Computed values

pristine RuAl(110), ordered monolayer of the phosphonic acid C6H6F9O3P (R-PO(OH)2 → RPO3H* + ½ H2, R = 1H,1H,2H,2H-perfluorohexyl), molecular coverage 2.28 nm⁻², 2 per periodic cell by BEEF-vdW on rev-vdW-DF2 geometries (remark: this kind of calculation missed its lab check; r2SCAN+rVV10's magnetism here may be an artefact; such changes were mostly too negative) => change in work function on coating -0.09 eV